Simulation summary

1. K$_{2}$Hf$_{2}$O$_{5}$ [Pnna]: DFT (r2SCAN) hole effective mass along the a axis 2.1 m_e, effective mass of holes in the c direction 26 m_e, hole effective mass along b 42 m_e